DFT results

Al7 Au1 La2 (P4mm), neutral Au vacancy, 40-atom host supercell by HSE => mean density of states in a window of roughly ±0.4 eV centred on EF 0.289 states/eV per atom